Simulation summary

compound  case  functional  remark  harmonic frequency [cm-1]
(101) surface of α-cristobalite SiO2 with 4.9 Q³ silanols/nm²  band of the Si-O stretch of OH bonded to Si and Y (one mode per cell) at the reacting site before the step Y-O-H* + HfCl4 → Y-O-HfCl3* + HCl (earlier: YCp3 binds at O-H and loses Cp as CpH, then H2O replaces the grafted group's Cp with OH, releasing CpH (twice)), 1.6 nm² cell  PBEsol  such values missed their lab check in r2SCAN+rVV10; one OH had gained or lost an atom beforehand, which the equation doesn't show  855